formula  space group  system  theory  result
MgCu2-type BaPd2(100)  -  outermost layer half a plane of Ba, subsurface 2 Pd  r2SCAN meta-GGA  Δz of surface Ba (positive away from the slab center) -0.12 angstrom
Cu2WO4(01-1)  #2  outermost layer half a plane of Cu, subsurface O  r2SCAN meta-GGA  Δz of surface Cu (positive away from the slab center) -0.66 angstrom